Calculated properties

Crystal, Space group, Case, Theory, Remark, Result, experiment
Ni₃Sn, "I4/mmm, #139", -, hybrid DFT (HSE06), -, ΔHf -0.16 eV atom⁻¹, "Ni3Sn (LT, P63/mmc): formation enthalpy = -99.6 kJ/mol, or -0.258 eV/atom (298 K, nominal composition Ni0.74Sn0.26, tin solution calorimetry)"
Ru₂CoNiSi₄, "Cmmm, #65", -, TPSS, "doubtful: the average over energy may be far from the value at the Fermi level itself, and can even change the other way", electronic DOS in a window of about ±0.2 eV centered on the Fermi energy 0.603 states/eV per atom, -
ZrTi₅C₄, "P3m1, #156", -, vdW-DF-C09, -, electronic DOS in a window of about ±0.2 eV centered on the Fermi energy 0.318 states/eV per atom, -
ZrAl3-type Pd3In, I4/mmm, +1% biaxial strain in the (001) plane, PET-OMat-S (machine-learned potential), -, mean atomic volume 16.5 A^3/atom, -
Na₆PO₅Br, "F-43m, #216", -, SG4, without LO-TO splitting, highest phonon wavenumber at q = 0 (without LO–TO splitting) 971 1/cm, -
gadolinium disilicate, "C2/m, #12", -, LDA+U, -, theoretical Eg 4.46 eV, -
AlB4N3As2, R3m, -, PET-MAD-S 1.6 (machine-learned potential), -, ΔHf -0.27 eV atom⁻¹, -
NiTa₃Nb₂Ru₆, "P4mm, #99", -, DFT (r2SCAN), -, mean atomic volume 15.2 A^3/atom, -